DFT results

Q: What does DFT (r2SCAN) give for a Zn atom (bonded to 4 O; 2.90 Å from the defect) at an O vacancy (charge 0; the missing O was bonded to 3 In; nearest metals In at 1.9 Å, In at 2.0 Å, In at 2.1 Å, Zn at 2.9 Å and Ga at 3.4 Å) in a-InGaZnO4 obtained at a quenching rate of 3 K ps⁻¹ (remark: not checked against measurements; a learned potential made the glass; with the core hole its sign may differ)?
A: The ΔEB(Zn 1s, initial state) with respect to the pristine-film Zn average is -0.44 eV and the Zn 1s binding energy shift in the initial-state approximation, relative to the same atom without the defect is 0.19 eV.

Q: What does DFT (r2SCAN) give for a Zn atom (bonded to 4 O; 2.62 Å from the defect) at interstitial H (charge -1; as H on metal; nearest metals Zn at 1.7 Å, In at 1.8 Å, Zn at 2.6 Å, Ga at 3.2 Å and Zn at 3.2 Å) in amorphous In-Ga-Zn oxide (In:Ga:Zn = 1:1:4) (remark: not checked against measurements; a learned potential made the glass; usually not the lowest form at this charge; without the cell's charged background, about 0.2 eV higher per unit of positive charge; with the core hole its sign may differ)?
A: The ΔEB(Zn 1s, initial state) with respect to the pristine-film Zn average is 0.06 eV and the Zn 1s binding energy shift in the initial-state approximation, relative to the same atom without the defect is 0.43 eV.

Q: What does DFT (r2SCAN) give for a Zn atom (bonded to 4 O; 3.44 Å from the defect) at interstitial H (charge -1; as H on metal; nearest metals Zn at 1.7 Å, In at 2.0 Å, In at 2.6 Å, Zn at 3.0 Å and Ga at 3.1 Å) in amorphous 5:1:6 indium-gallium-zinc oxide (remark: not checked against measurements; a learned potential made the glass; usually not the lowest form at this charge; without the cell's charged background, about 0.2 eV higher per unit of positive charge; with the core hole its sign may differ)?
A: The ΔEB(Zn 1s, initial state) with respect to the pristine-film Zn average is -0.06 eV and the Zn 1s binding energy shift in the initial-state approximation, relative to the same atom without the defect is 0.19 eV.

Q: What does DFT (r2SCAN) give for a Zn atom (bonded to 4 O; 3.21 Å from the defect) at interstitial H (charge -1; as H on metal; nearest metals Zn at 1.6 Å, Zn at 1.8 Å, In at 2.6 Å, In at 2.8 Å and Zn at 3.2 Å) in amorphous indium zinc oxide with an atomic In:Zn ratio of 1:1 (remark: not checked against measurements; a learned potential made the glass; usually not the lowest form at this charge; includes a lasting rearrangement of the glass; without the cell's charged background, about 0.2 eV higher per unit of positive charge; with the core hole its sign may differ)?
A: The ΔEB(Zn 1s, initial state) with respect to the pristine-film Zn average is 0.04 eV and the Zn 1s binding energy shift in the initial-state approximation, relative to the same atom without the defect is 0.15 eV.

Task: estimate the DFT (r2SCAN) result for a Zn atom (neighbours O at 1.93, 2.04, 2.12 and 2.15 Å; H at 1.77 Å; nearest metal Zn at 2.66 Å; 1.77 Å from the defect) at interstitial H (charge -1; as H on metal; nearest metals Zn at 1.8 Å, Zn at 1.9 Å, In at 2.1 Å, Zn at 2.9 Å and Zn at 3.0 Å) in amorphous indium zinc oxide with an atomic In:Zn ratio of 1:3 (remark: not checked against measurements; a learned potential made the glass; usually not the lowest form at this charge; without the cell's charged background, about 0.2 eV higher per unit of positive charge; with the core hole its sign may differ).
Answer: ΔEB(Zn 1s, initial state) with respect to the pristine-film Zn average 0.16 eV and Zn 1s binding energy shift in the initial-state approximation, relative to the same atom without the defect 0.07 eV